DFT results

With DFT (r2SCAN), we obtain for a (100)-oriented surface of Cd2SnGeP4 [I-4] (8.7 Å film) a computed bandgap energy of 0.98 eV.
With PBEsol+DMFT, we obtain for a (001)-oriented surface of Ni2PtF8 [C2/m] (8.3 Å film) (remark: not the ground state) a computed bandgap energy of 2.83 eV.